Benchmark for SbAsS3 (P21/c)

### Density
| source | value | notes |
|---|---|---|
| r²SCAN+rVV10 | 3.91 g/cm³ | calculated |
| r²SCAN | 3.59 g/cm³ | calculated |
| measured | 3.92 g/cm³ | getchellite |
| measured | 4.01 g/cm³ | getchellite, X-ray density from cell |
| measured | 4.02 g/cm³ | getchellite, from X-ray cell |
| measured | 3.98 g/cm³ | getchellite, synthetic, X-ray density |